Calculated properties

wurtzite GaN (P63mc), Mn on Ga's site next to interstitial Li, charge +1, spin 2, about C1 symmetry, nucleus: Ga with 4 N at 1.93 to 1.99 Å, 3.06 Å from the atom with the most spin by DD-PBE0 on HSE06 geometries (remark: the isotropic part lacks core polarization) → isotropic hyperfine parameter a(⁶⁹Ga) 15.8 MHz, ⁶⁹Ga anisotropic hyperfine parameter b (A∥ = a + 2b) 1.09 MHz